{"formula": "ZrCuSiAs-type CaFeAsH", "xc": "HSE06 hybrid DFT", "theoretical smallest valence-to-conduction band separation at the same k-point [eV]": 1.19}
{"formula": "ordered AgGaTe0.5Se1.5", "sg": "C2, no. 5", "xc": "HSE06+D3", "theoretical smallest valence-to-conduction band separation at the same k-point [eV]": 1.46, "density ρ [g/cm^3]": 5.93, "energy above the convex hull of competing phases [meV/atom]": 18}
{"formula": "beta-K2SO4-type Cs2SeO4", "sg": "Pnma, no. 62", "xc": "r2SCAN meta-GGA", "theoretical smallest valence-to-conduction band separation at the same k-point [eV]": 4.91}
{"formula": "InGa2P4H3", "sg": "Cmc2_1, no. 36", "xc": "HSE06 hybrid DFT", "theoretical smallest valence-to-conduction band separation at the same k-point [eV]": 2.16, "density ρ [g/cm^3]": 3.42, "energy above the convex hull of competing phases [meV/atom]": 76}
{"formula": "YAgTe2", "sg": "P-3m1", "xc": "HSE06 hybrid DFT", "theoretical smallest valence-to-conduction band separation at the same k-point [eV]": 1.83}
{"formula": "CsYHgTe3", "sg": "Cmcm, no. 63", "xc": "HSE06 hybrid DFT", "theoretical smallest valence-to-conduction band separation at the same k-point [eV]": 1.74}
{"formula": "NaIO3·H2O", "sg": "P1, no. 1", "xc": "HSE06 hybrid DFT", "theoretical smallest valence-to-conduction band separation at the same k-point [eV]": 4.65}
{"formula": "K3Ba3AsP2", "sg": "P-62m", "xc": "HSE06 hybrid DFT", "theoretical smallest valence-to-conduction band separation at the same k-point [eV]": 1.25}
{"formula": "antifluorite K2S", "xc": "HSE06 hybrid DFT", "theoretical smallest valence-to-conduction band separation at the same k-point [eV]": 3.48, "density ρ [g/cm^3]": 1.80, "energy above the convex hull of competing phases [meV/atom]": -189, "observed": "density = 1.805 g/cm³ (C1 (antifluorite))"}